Simulation summary

With r²SCAN, we obtain for NbTaV4Ti2Si8 (Amm2, no. 38) (remark: doubtful: it includes the strain energy of another functional's geometry) a formation energy of -0.3 eV/atom. With PET-MAD-S 1.6 (machine-learned potential), we obtain for YRe2 (P63/mmc) a formation energy of -0.2 eV/atom. As measured, it has a formation enthalpy of -32.45 kcal/mol (298 K). With r2SCAN+D3(BJ), we obtain for GeSn2N4 (P21/m, no. 11) (remark: doubtful: it includes the strain energy of another functional's geometry) a formation energy of 0.1 eV/atom. Calculations on Zn2Ag4Si2S5O3 (P1, no. 1) with GGA-PBEsol yield a formation energy of -0.9 eV/atom.